Computed values

[HSE] B2 MnZn [Pm-3m, no. 221], constrained to the MnAl lattice: electronic density of states near the Fermi level (within about 0.2 eV) = 0.282 states/eV per atom, spin polarization near the Fermi level = -26.03 %, largest local spin magnetic moment μ_spin = 4.234 μ_B [measured: unstrained Mn0.50Zn0.50 (alloy, β1, CsCl type, Pm-3m): ordered moment = 3.4 μB (for Mn, canted, total Mn moment, neutron diffraction)]
[rev-vdW-DF2] Pb2PtS6 (lead platinum sulfide) [C2/m, no. 12]: atomic volume = 21.4 Å³ per atom
[PET-OMat-S (machine-learned potential)] intermetallic VWRhPt [Pmmm, no. 47], sheared by +4.5% between the [100] and [001] axes: elastic strain energy = 14.81 meV per atom, shearing stress (τ) = 7.283 GPa
[PET-OMat-S (machine-learned potential)] Sn2Ge7Si3 [P3m1, no. 156], sheared by +4.5% between the [1-100] and [11-20] axes: elastic strain energy = 5.593 meV per atom, shearing stress (τ) = 1.648 GPa
[mBEEF] Cs4RbCuO2Se [P4/mmm, no. 123]: electron band mass = 0.61 m₀
[GGA-PBEsol] Be2CdSSe2 [Cmc2_1, no. 36]: electron band mass = 0.25 m₀
[DD-PBE0] K2NaBr3 [Immm]: theoretical VBM–CBM gap = 7.19 eV
[LDA] HgCN2 (mercuric cyanamide) [R-3m, no. 166]: theoretical VBM–CBM gap = 0.65 eV
[AM05] MgTlCl3 (magnesium thallium chloride) [Pm-3m, no. 221]: atomic volume = 24.8 Å³ per atom
[GGA-PBEsol] intermetallic VFe2Rh [I4/mmm, no. 139] (remark: doubtful): elastic modulus C12 = 199.0 GPa, elastic modulus C13 = 127.1 GPa, elastic modulus C33 = 251.2 GPa, elastic modulus C44 = 158.3 GPa, largest local spin magnetic moment μ_spin = 1.294 μ_B, Voigt-Reuss-Hill Poisson ratio ν_VRH = 0.255
[r²SCAN] Ba2Mn3As2O2 [I-4m2, no. 119]: magnetization M = 0.53 Bohr magnetons per atom
[WC] TaNbRu3Co3 [P4mm]: electronic density of states near the Fermi level (within about 0.2 eV) = 1.099 states/eV per atom